Simulation summary

Si, substitutional N next to substitutional Sn (N$_\text{Si}$–Sn$_\text{Si}$), charge +1, atom: N with 3 Si at 1.96 Å and 1 Sn at 2.41 Å, part of the defect by r2SCAN ΔSCF (remark: such values missed their lab check; one k-point can split like atoms by about 0.3 eV; less sure, as charge may have moved towards the hole) → N 1s core-level binding energy shift relative to substitutional N on the Si site in charge state -1 1.72 eV, final-state component of the N 1s CLS (vs. N_Si with q = -1) -0.36 eV
I-substituted Rh(110) (one host atom replaced in the top layer), structural relaxation displaces iodine from the site by RPBE on rescaled rev-vdW-DF2 geometries (remark: the same calculation in rev-vdW-DF2 missed its lab check on pure metals; metastable, as the impurity lies lower away from the site) → reaction energy for substituting I for Rh, consuming HI(g) and yielding ½ H$_2$(g) and Rh(s) -0.97 eV, segregation energy E$_{seg}$ with respect to the same type of site at a depth of 5.2 Å (negative if this site is favoured) -3.73 eV
bcc Mo(100) with 3.8 Cl atoms per nm², deposited at random and annealed, mean of 2 samples, 159 Å² surface cell by r2SCAN (remark: the bare face reconstructs in this cell) → average Mo–Cl bond length between deposited atoms and the substrate 2.58 Å
one Fe atom on free-standing monolayer h-BN with a four-atom hole (one B and its three neighbours) by HSE06+rVV10 on r2SCAN+rVV10 geometries (remark: the same calculation in r2SCAN+rVV10 missed its lab check) → binding strength at the deepest site, measured from the isolated atom (positive if bound) 1.81 eV, energy of the lowest-energy site referenced to the adatom on the pristine sheet -1.82 eV